DFT results

[GW (G0W0 from PBEsol)] MoS2 (moly disulfide) in P-6m2, No. 187, at 2 GPa: computed minimum direct energy gap = 2.136 eV, 50th-percentile optical transition energy = 4.651 eV